| Compound | Symmetry | System | Theory | Remark | Result |
|---|---|---|---|---|---|
| Hf₃TiC₂N₂ | P4mm, no. 99 | - | r2SCAN meta-GGA | - | density of states N(E) averaged over approximately E_F ± 0.2 eV 0.234 states/eV per atom |
| Cu₂Al₃ | - | (0001)-oriented film, thickness ≈ 10 Å, Sn substituted for the outermost Al | DFT (PBEsol) | doubtful | density of states N(E) averaged over approximately E_F ± 0.2 eV 0.213 states/eV per atom |
| FeB-type LaSi | Pnma, no. 62 | - | DFT (PBEsol) | - | density of states N(E) averaged over approximately E_F ± 0.2 eV 0.897 states/eV per atom |
| W3Mo2 | Fmmm | (010) surface, 6.7 Å film | DFT (PBEsol) | - | density of states N(E) averaged over approximately E_F ± 0.2 eV 0.960 states/eV per atom |
| β-MoGe2 | I4/mmm | - | r2SCAN meta-GGA | - | density of states N(E) averaged over approximately E_F ± 0.2 eV 0.181 states/eV per atom; mean magnitude of the group velocity on the Fermi surface 4.036 10⁵ m/s |
| Al | - | (111)-oriented film, roughly 12 angstroms thick | DFT (PBE) | - | density of states N(E) averaged over approximately E_F ± 0.2 eV 0.474 states/eV per atom |
| monteponite (CdO) | - | (001) slab, d_slab = 4.8 Å | DFT (PBEsol) | - | density of states N(E) averaged over approximately E_F ± 0.2 eV 0.075 states/eV per atom |
| Ru₂Si(001) surface | Pnma, no. 62 | d_slab = 14.8 Å | optB86b-vdW | - | density of states N(E) averaged over approximately E_F ± 0.2 eV 0.844 states/eV per atom |
| TiCrSb2 | P-3m1 | (11-20) surface, 4.0 Å film | DFT (PBE) | - | density of states N(E) averaged over approximately E_F ± 0.2 eV 1.101 states/eV per atom; spin polarization near the Fermi level 43.54 %; maximum local spin moment 3.492 μ_B |
| VCo₂NiSi₂(010) surface | P2₁/m, no. 11 | d_slab = 5.3 Å | DFT (PBEsol) | - | density of states N(E) averaged over approximately E_F ± 0.2 eV 1.002 states/eV per atom |
| LaCu2Si2 | I4/mmm | (100) surface, 4.1 Å film | rSCAN | - | density of states N(E) averaged over approximately E_F ± 0.2 eV 0.367 states/eV per atom |
| Zr2CN | R-3m | - | DFT (PBEsol) | - | density of states N(E) averaged over approximately E_F ± 0.2 eV 0.252 states/eV per atom; mean magnitude of the group velocity on the Fermi surface 8.172 10⁵ m/s |
| SnGe | R-3m | - | DFT (PBE) | - | density of states N(E) averaged over approximately E_F ± 0.2 eV 0.186 states/eV per atom; mean magnitude of the group velocity on the Fermi surface 5.053 10⁵ m/s |
| Hf₂WTiC₄ | C2/m, no. 12 | - | r2SCAN meta-GGA | - | density of states N(E) averaged over approximately E_F ± 0.2 eV 0.292 states/eV per atom |
| Ni₂Cu₃(001) surface | C2/m, no. 12 | d_slab = 15.9 Å | DFT (PBEsol) | - | density of states N(E) averaged over approximately E_F ± 0.2 eV 0.884 states/eV per atom; spin polarization near the Fermi level -34.76 %; maximum local spin moment 0.281 μ_B |
| Heusler FeCo₂Ge(110) surface | Fm-3m, no. 225 | d_slab = 8.0 Å | DFT (PBEsol) | - | density of states N(E) averaged over approximately E_F ± 0.2 eV 0.607 states/eV per atom; spin polarization near the Fermi level -17.86 %; maximum local spin moment 2.903 μ_B |
| HfMoN₂(11-20) surface | P-6m2, no. 187 | d_slab = 9.0 Å | DFT (PBE) | - | density of states N(E) averaged over approximately E_F ± 0.2 eV 0.629 states/eV per atom |
| WMo₂ | Fmmm, no. 69 | - | DFT (PBE) | - | density of states N(E) averaged over approximately E_F ± 0.2 eV 0.570 states/eV per atom; mean magnitude of the group velocity on the Fermi surface 7.350 10⁵ m/s |
| PdNiGeSi | P21/m | - | DFT-LDA | - | density of states N(E) averaged over approximately E_F ± 0.2 eV 0.342 states/eV per atom |
| CoCu | P-6m2 | (11-20) surface, 12.3 Å film | DFT (PBE) | - | density of states N(E) averaged over approximately E_F ± 0.2 eV 1.044 states/eV per atom; spin polarization near the Fermi level -65.15 %; maximum local spin moment 1.812 μ_B |
| WC-type TaC(11-20) surface | - | d_slab = 9.2 Å | DFT (PBEsol) | - | density of states N(E) averaged over approximately E_F ± 0.2 eV 0.551 states/eV per atom |
| NbWS₄ | Cm, no. 8 | freestanding sheet, 1-layer | r2SCAN+D3(BJ) | - | density of states N(E) averaged over approximately E_F ± 0.2 eV 0.404 states/eV per atom |
| ZrTi₂N₃(100) surface | C2/m, no. 12 | d_slab = 6.5 Å | DFT (PBEsol) | - | density of states N(E) averaged over approximately E_F ± 0.2 eV 0.412 states/eV per atom |
| PaC₂(001) surface | I4/mmm, no. 139 | d_slab = 9.1 Å | r2SCAN meta-GGA | - | density of states N(E) averaged over approximately E_F ± 0.2 eV 0.741 states/eV per atom |
| L12 LuGa₃(111) surface | - | d_slab = 7.3 Å | DFT (PBE) | - | density of states N(E) averaged over approximately E_F ± 0.2 eV 0.526 states/eV per atom |
| MoAs₂(100) surface | C2/m, no. 12 | d_slab = 7.9 Å | r2SCAN meta-GGA | - | density of states N(E) averaged over approximately E_F ± 0.2 eV 0.615 states/eV per atom |
| MnSb | - | (10-10)-oriented film, roughly 10 angstroms thick | DFT (PBEsol) | - | density of states N(E) averaged over approximately E_F ± 0.2 eV 0.680 states/eV per atom; spin polarization near the Fermi level 2.62 %; maximum local spin moment 3.076 μ_B |
| AuCuSn2 | Imm2 | - | r2SCAN meta-GGA | - | density of states N(E) averaged over approximately E_F ± 0.2 eV 0.313 states/eV per atom |
| Nb₂AsP(010) surface | Imm2, no. 44 | d_slab = 5.1 Å | WC | - | density of states N(E) averaged over approximately E_F ± 0.2 eV 0.886 states/eV per atom |
| TaMoS₄ | Cm, no. 8 | - | optB88-vdW | - | density of states N(E) averaged over approximately E_F ± 0.2 eV 0.441 states/eV per atom |
| TaNbS₂Se₂ | C2/m, no. 12 | - | DFT (PBE) | - | density of states N(E) averaged over approximately E_F ± 0.2 eV 0.505 states/eV per atom |
| Fe₂CoNi | Pmmm, no. 47 | - | DFT (PBEsol) | - | density of states N(E) averaged over approximately E_F ± 0.2 eV 0.997 states/eV per atom; mean magnitude of the group velocity on the Fermi surface 3.042 10⁵ m/s; spin polarization near the Fermi level -64.92 %; maximum local spin moment 2.599 μ_B |